First-principles data

In experiments on CoPt (CuAu type, P4/mmm), the saturation moment per atom is 1 μB (0 K, ordered state).
Task: estimate the r2SCAN+rVV10 result for L11 CoPt (R-3m) (spins ferromagnetic).
Answer: net magnetic moment μ 1.11 μB/atom

Task: estimate the GGA-PBE result for Mg4ZnCdO6 (Pm) (+0.5% (001) biaxial strain) (remark: doubtful).
Answer: directionally averaged hole effective mass (harmonic mean) 1.601 m_e